Computed values

Calculations on titanium at the boron position (TiB) in c-BN (charge 0, spin 1/2, about D2d symmetry) with PBEsol on HSE06 geometries yield an integrated spin density summed over all B sites of 0.09 electrons, an integrated spin density summed over all N sites of 0.10 electrons and an integrated spin density summed over all Ti sites of 0.80 electrons.

Calculations on a beryllium–boron defect pair (BeGa–BGa) in hexagonal GaN (charge 0, spin 1/2, about Cs symmetry) with r2SCAN on HSE06 geometries yield an integrated spin density summed over all B sites of -0.02 electrons, an integrated spin density summed over all Be sites of 0.00 electrons, an integrated spin density summed over all Ga sites of -0.01 electrons and an integrated spin density summed over all N sites of 1.02 electrons.